DFT results

Crystal & Symmetry & System & Theory & Result \\
\hline
As4 Pd1 Sr3 & Immm, No. 71 & biaxial ε$_∥$ = -1.2%, (001) plane & r2SCAN meta-GGA & atomic volume 27 Å³/atom \\
Eu4 S1 Te3 & C2/m, No. 12 & - & MACE-MPA-0 (machine-learned potential) & frequency of the lowest Γ-point optical mode (negative values denote imaginary frequencies) 56.19 1/cm \\